At the r2SCAN and r2SCAN+rVV10 level, MgBe2Te3 in Cc (remark: signs depend on the cell's orientation) shows a linear electrooptic coefficient r23 (electronic only) of -0.57 pm/V, a linear electrooptic coefficient r62 (electronic only) of 0.80 pm/V, a linear electrooptic coefficient r21 (electronic only) of 0.80 pm/V, a linear electrooptic coefficient r13 (electronic only) of -0.57 pm/V, a linear electrooptic coefficient r11 (electronic only) of -0.86 pm/V and a linear electrooptic coefficient r51 (electronic only) of -0.57 pm/V. According to r2SCAN, hexagonal ZrPt2Ba3O9 in P6_3/mmc, No. 194 has a √⟨u²⟩ per Cartesian component for Ba at 298 K of 0.092 Å, a √⟨u²⟩ per Cartesian component for Pt at 298 K of 0.057 Å, a √⟨u²⟩ per Cartesian component for Zr at 298 K of 0.061 Å and a √⟨u²⟩ per Cartesian component for O at 298 K of 0.094 Å. According to r2SCAN, Ga2SiF6 in Pnnm has a maximum phonon frequency of 772 cm⁻¹, an ωLO,max at Γ of 772 cm⁻¹, an average phonon frequency of 299 cm⁻¹, a Debye temperature from the first moment of the phonon density of states of 573 K, a maximum phonon gap width Δω_max of 152 cm⁻¹ and a ZPVE of 55.5 meV/atom. At the r2SCAN level, monoclinic MnCu4Si2S7 in C2, No. 5 (T/K = 600) shows a lattice thermal conductivity κL in the a direction of 2.2 W/(m K), a κ_lat (b axis) of 2.0 W/(m K) and a κL,c of 2.1 W/(m K). According to r2SCAN, monoclinic FeNiSe4 in P2_1/c, No. 14 has a √⟨u²⟩ per Cartesian component for Ni at 0 K of 0.043 Å, a √⟨u²⟩ per Cartesian component for Fe at 0 K of 0.037 Å and a √⟨u²⟩ per Cartesian component for Se at 0 K of 0.037 Å. At the r2SCAN level, rhombohedral Rh4Zr3 in R-3, No. 148 (remark: without LO-TO splitting) shows a highest Γ-point phonon frequency of 225 cm⁻¹. According to r2SCAN+rVV10, C4H4Li2O6 in Cc has a phonon contribution to the Helmholtz free energy (T = 50 K) of 168 meV/atom, a phonon contribution to the Helmholtz free energy (T = 100 K) of 167 meV/atom, a phonon contribution to the Helmholtz free energy (T = 200 K) of 162 meV/atom, a phonon contribution to the Helmholtz free energy (T = 298 K) of 153 meV/atom, a phonon contribution to the Helmholtz free energy (T = 600 K) of 102 meV/atom and a phonon contribution to the Helmholtz free energy (T = 1000 K) of -8 meV/atom. According to r2SCAN, Sc4Se5S in C2/m (at 600 K) has a median group speed of heat-carrying modes in the direction of best heat conduction of 1.7 km/s and a median τ of heat-carrying phonons along the κ_max direction of 4.9 ps. According to r2SCAN, hexagonal Ca3BO3As in P6_3/mmc, No. 194 has an rms thermal displacement of Ca atoms parallel to c at 298 K of 0.088 Å, an rms vibrational amplitude of calcium in a direction perpendicular to c at 298 K of 0.090 Å, an rms thermal displacement of B atoms parallel to c at 298 K of 0.089 Å, an rms vibrational amplitude of boron in a direction perpendicular to c at 298 K of 0.068 Å, an rms thermal displacement of As atoms parallel to c at 298 K of 0.081 Å and an rms vibrational amplitude of arsenic in a direction perpendicular to c at 298 K of 0.096 Å. According to r2SCAN+rVV10, rhombohedral SnK6Br8 in R-3, No. 148 has a specific isochoric heat capacity cv at T = 298 K of 0.370 J/(g K). At the HSE06 + SOC level, electrons in Ag8Te3Se in P1 shows a thermopower at 300 K for a doping level of 1e+18 cm⁻³ of -295 μV/K, a thermopower at 300 K for a doping level of 1e+19 cm⁻³ of -120 μV/K and a thermopower at 300 K for a doping level of 1e+20 cm⁻³ of -30 μV/K. According to r2SCAN + SOC, electrons in the conduction band of cubic lead scandium tantalum oxide has a thermopower at 600 K for a doping level of 1e+18 cm⁻³ of -541 μV/K, a thermopower at 600 K for a doping level of 1e+19 cm⁻³ of -344 μV/K, a thermopower at 600 K for a doping level of 1e+20 cm⁻³ of -162 μV/K and a thermopower at 600 K for a doping level of 1e+21 cm⁻³ of -53 μV/K. According to r2SCAN, RhSbTe in P213 (at 600 K) has a lattice thermal conductivity κL of 7.9 W/(m K), a lattice thermal conductivity κl in the absence of isotopic disorder of 8.1 W/(m K), a κph with boundary scattering for 100 nm grains of 5.3 W/(m K), a phononic thermal diffusivity of 4.3 mm²/s, a volumetric heat capacity at constant volume of 1.83 MJ/(m³ K) and an anharmonic phonon linewidth as a percentage of phonon frequency (weighted by heat capacity) of 0.63. According to r2SCAN+rVV10, trigonal ordered W0.5Mo0.5S2 in P-3m1, No. 164 has an avg. on-site spring constant k of W of 447 N/m, an avg. on-site spring constant k of Mo of 423 N/m and an avg. on-site spring constant k of S of 219 N/m. At the HSE06 + SOC level, electrons in the conduction band of monoclinic C8H16Au2N8Zn in C2/m, No. 12 shows a thermopower at 900 K for a doping level of 1e+18 cm⁻³ of -655 μV/K, a thermopower at 900 K for a doping level of 1e+19 cm⁻³ of -456 μV/K, a thermopower at 900 K for a doping level of 1e+20 cm⁻³ of -257 μV/K and a thermopower at 900 K for a doping level of 1e+21 cm⁻³ of -49 μV/K. At the HSE06 level, trigonal Bi2SmLi3 in P-3m1, No. 164 shows a thermoelectric power of the undoped crystal parallel to the a axis at 300 K of -146 μV/K, a thermoelectric power of the undoped crystal parallel to the a axis at 600 K of -136 μV/K, a thermoelectric power of the undoped crystal parallel to the a axis at 900 K of -117 μV/K, an intrinsic Scc(300 K) of 94 μV/K, an intrinsic Scc(600 K) of 100 μV/K and an intrinsic Scc(900 K) of 101 μV/K.